* reaction Pt(CH3)3(Cp)* → Pt(CH2)(CH3)2(Cp)* + H* on Si-terminated PtSi(011) (axes b < a < c) precovered with 5.7 Cl per nm², lateral cell area: 1.58 nm²: harmonic transition-state theory on optB88-vdW//rev-vdW-DF2 (remark: the same calculation in rev-vdW-DF2 missed its lab check on clean surfaces' barriers; the surface itself rearranges; the layer rearranges into a higher form than its reference, and a lower one may exist; may be too fast, as any rise to the separated fragments isn't counted) log10 of the forward rate constant in s⁻¹ (200 °C) -15.7, log10 of the forward rate constant in s⁻¹ (300 °C) -11.0, log10 of the forward rate constant in s⁻¹ (400 °C) -7.7, log10 of the reaction probability per collision from the gas (300 °C, if the layer doesn't block it) -23.9
* ZnSe in F-43m, In on Zn's site at the Zn core of the 30° Shockley partial, Burgers vector 1/6⟨112⟩, line along ⟨110⟩, glide plane (111), core structure: glide set, unreconstructed, one defect per 16.0 Å of line: r2SCAN (remark: this method missed its lab check in Si; only the best place tried, as it's hardly bound or is repelled; includes the potential of a charged line, which depends on the cell) binding energy to the dislocation (positive if they attract, Fermi level at mid-gap, charge -1 at the core and +1 in the bulk) 0.01 eV